{"formula": "(010) orthorhombic Ag3CaSr surface", "sg": "Cmcm", "case": "film 13.9 angstroms in thickness", "xc": "v2-sregTM", "calculated E_gap [eV]": 0.00}
{"formula": "(101) tetragonal InPd2Pu2 surface", "sg": "P4/mbm", "case": "film 3.5 angstroms in thickness", "xc": "LDA+SOC", "remark": "not the ground state", "calculated E_gap [eV]": 0.00}
{"formula": "tetragonal VCu2S4", "sg": "P-42m", "xc": "MGGAC", "calculated E_gap [eV]": 0.00}
{"formula": "(010) monoclinic Ni2Ca2Ge surface", "sg": "C2/c", "case": "film 11.0 angstroms in thickness", "xc": "DFT-HSE06", "calculated E_gap [eV]": 0.00}
{"formula": "(111) antifluorite dimagnesium germanide surface", "case": "film 11.0 angstroms in thickness", "xc": "PBEsol+D3(BJ)", "calculated E_gap [eV]": 0.46, "experiment": "bulk Mg2Ge (antifluorite, Fm-3m): band gap = 0.54 eV (298 K)"}
{"formula": "RuCo2CuAl4", "sg": "I4/mmm", "case": "(100) surface, 3.9 Å film", "xc": "DFT-r2SCAN", "calculated E_gap [eV]": 0.00}
{"formula": "orthorhombic La2TeS2", "sg": "Fddd", "xc": "HSEsol", "calculated E_gap [eV]": 1.80}
{"formula": "Ba2SrS3", "sg": "Immm", "case": "(100) surface, 11.0 Å film", "xc": "HSEsol+SOC", "calculated E_gap [eV]": 2.61}
{"formula": "(010) orthorhombic Cu5Ag surface", "sg": "Amm2", "case": "film 3.9 angstroms in thickness", "xc": "DFT-HSE06", "calculated E_gap [eV]": 0.00}
{"formula": "GaZn2Au", "case": "(110)-oriented film, thickness t ≈ 7 Å", "xc": "DFT-HSE06", "calculated E_gap [eV]": 0.00}
{"formula": "(11-20) rhombohedral La2CaP surface", "sg": "R-3m", "case": "film 8.0 angstroms in thickness", "xc": "HISS+SOC", "calculated E_gap [eV]": 0.00}
{"formula": "(100) tetragonal NiTiGe2 surface", "sg": "P4/nmm", "case": "film 3.7 angstroms in thickness", "xc": "HSE03", "calculated E_gap [eV]": 0.00}
{"formula": "La4YSe5", "sg": "I4/m", "xc": "DFT-PBEsol", "calculated E_gap [eV]": 0.00}
{"formula": "(100) orthorhombic SnV5 surface", "sg": "Cmmm", "case": "film 4.3 angstroms in thickness", "xc": "DFT-HSE06", "calculated E_gap [eV]": 0.00}
{"formula": "(11-20) LiNbO3-type magnesium metastannate surface", "case": "film 5.3 angstroms in thickness", "xc": "DFT-PBEsol", "calculated E_gap [eV]": 1.41, "experiment": "MgSnO3 (phase not stated): optical gap = 3.38 eV (film, direct allowed, spray-deposited from 1:1 Mg:Sn solution, annealed at 500 C, Tauc plot)"}
{"formula": "Sr5Ca3Ni4", "sg": "P1", "xc": "DFT-HSE06", "calculated E_gap [eV]": 0.00}
{"formula": "RhAl3", "sg": "P63/mmc", "case": "(11-20) surface, 4.3 Å film", "xc": "DFT-PBEsol", "calculated E_gap [eV]": 0.00}
{"formula": "orthorhombic In4Ni2LuY", "sg": "Amm2", "xc": "DFT-HSE06", "calculated E_gap [eV]": 0.00}
{"formula": "tetragonal PdCo4Hf5", "sg": "P4/mmm", "xc": "DFT-HSE06", "calculated E_gap [eV]": 0.00}
{"formula": "(11-20) hexagonal Ba2Li2PSb surface", "sg": "P-6m2", "case": "film 7.0 angstroms in thickness", "xc": "DFT-HSE06", "calculated E_gap [eV]": 1.01}
{"formula": "monoclinic aluminum orthoniobate", "xc": "MVS", "calculated E_gap [eV]": 4.16}
{"formula": "(010) orthorhombic Ba3SiI2 surface", "sg": "Fddd", "case": "film 3.5 angstroms in thickness", "xc": "HISS", "calculated E_gap [eV]": 0.99}
{"formula": "trigonal ruthenium triiodide", "sg": "P-31m", "case": "2D sheet, 1-layer", "xc": "HSE06+D3(BJ)", "remark": "doubtful", "calculated E_gap [eV]": 1.08}
{"formula": "(010) monoclinic Rh3Ir7 surface", "sg": "C2/m", "case": "film 7.6 angstroms in thickness", "xc": "r²SCAN+SOC", "calculated E_gap [eV]": 0.00}